First-principles data

In2O3 (Ia-3) with Re on 3.12% of the In sites (9.5×10²⁰ cm⁻³), periodic array of neutral dopants, site beside 6 O, at the undoped r2SCAN lattice, site symmetry -3, no spin-orbit coupling
functional: LAK on r²SCAN geometries
remark: the same calculation in HSE06 missed its lab check
rise of the absorption edge (undoped host with as many electrons in rigid bands): 1.184 eV
optical effective mass (undoped host with as many electrons in rigid bands): 0.392 m_e
unscreened plasma energy (undoped host with as many electrons in rigid bands): 1.83 eV